Computed values

When CrGeTe₂ (Pnnm) (under biaxial strain of +0.8% in the (001) plane) is calculated with PBE, the computed electronic band gap is 0.00 eV.
We ran PBEsol on In₃GaSe₄ (I4̄2m) (+1.5% strain applied along the [001] axis) and found that its computed electronic band gap is 0.00 eV.
We ran PBEsol on AuBr (Fm3̄m) and found that its computed electronic band gap is 0.00 eV.
We ran PBEsol on Cu₆TaNbTe₈ (P4̄2m) (under biaxial strain of -1.6% in the (110) plane) and found that its computed electronic band gap is 0.83 eV.
When Nb₃MoN₄ (Pmm2) (+1.5% strain applied along the [010] axis) is calculated with r2SCAN, the computed electronic band gap is 0.00 eV.
We ran PBEsol on Ge₃C (P3m1) and found that its computed electronic band gap is 0.00 eV.
When TiVSiGe (Pmm2) (under biaxial strain of +2.4% in the (001) plane) is calculated with PBE, the computed electronic band gap is 0.00 eV.
When MgZnO₂ (C2/m) is calculated with PBE0, the computed electronic band gap is 4.60 eV. In the lab, Mg0.5Zn0.5O (alloy) shows a band gap of 4.5 eV (film, metastable solid solution).
We ran GW (G0W0@PBE) on BN (F-43m) and found that its computed electronic band gap is 6.04 eV. Experiment gives BN (F-43m) a band gap of 6.4 eV (cubic).
We ran RPBE+D3 on Mg2SnGeO6 (R3) (+0.75% shear strain between [0001] and [11-20]) and found that its computed electronic band gap is 3.08 eV.
We ran HSE06 on rhombohedral BaTiO3 (R3m) (-1% biaxial strain in the (0001) plane) and found that its computed electronic band gap is 3.70 eV. Measurements on unstrained BaTiO3 (perovskite, P4mm) find a band gap of 3.3 eV (approximate).
We ran HSE06@PBE on SnZnS2 (R3m) (+2.4% biaxial strain in the (0001) plane) and found that its computed electronic band gap is 1.26 eV.
When Y₂GeSiO₇ (Cm) is calculated with HSE06@PBE, the computed electronic band gap is 6.16 eV.
When RbKS3 (Cmc21) (+3% uniaxial strain along [001], other dimensions held) is calculated with PBEsol, the computed electronic band gap is 1.30 eV.
When SnSi₆C₇ (R3m) (-2.25% strain applied along the [0001] axis) is calculated with GFN1-xTB (tight binding), the computed electronic band gap is 2.01 eV.
When AuSbS₂ (P4mm) is calculated with LDA (VWN), the computed electronic band gap is 0.00 eV.
We ran PBEsol on alpha-quartz SiO2 (P3121) and found that its computed electronic band gap is 5.85 eV. Measurements on it find a band gap of 9.0 eV (quartz, approximate).
When PbZn₃SeSTe₂ (Cm) is calculated with PBE0, the computed electronic band gap is 2.31 eV.
When AgAuHgSiS₄ (I4̄) is calculated with PBEsol0, the computed electronic band gap is 1.59 eV.
When CoAg₂Al₅ (P3̄m1) is calculated with MS2, the computed electronic band gap is 0.00 eV.
We ran HSE06@PBE on Na₂CaOF₂ (P4/mmm) (under biaxial strain of -1% in the (001) plane) and found that its computed electronic band gap is 3.83 eV.
We ran HSE06@PBE on MgHgF4 (Cmmm) (+1.6% biaxial strain in the (100) plane) and found that its computed electronic band gap is 4.00 eV.
When GeSi₃O₈ (Immm) (under biaxial strain of +2.25% in the (001) plane) is calculated with HSE06@PBE, the computed electronic band gap is 5.35 eV.
We ran PBEsol on SnGeS₂ (Pm) and found that its computed electronic band gap is 0.35 eV.